{"formula": "Zn3PI2Br", "sg": "Pm, No. 6", "xc": "r²SCAN+rVV10", "V/N [Å^3/atom]": 28}
{"formula": "Nb6IrGa", "sg": "Pm-3, No. 200", "case": "(221) facet", "xc": "r2SCAN", "surface energy per unit area [J m-2]": 2.6}